CH2CNH on Si-terminated NiSi2(111) | detailed balance with unit sticking on optB88-vdW//rev-vdW-DF2 (remark: the same calculation in rev-vdW-DF2 missed its lab check on binding energies) | log10 of the rate constant for desorption in s⁻¹ at 200 °C -1.7 | log10 of the rate constant for desorption in s⁻¹ at 300 °C 1.8 | log10 of the rate constant for desorption in s⁻¹ at 400 °C 4.3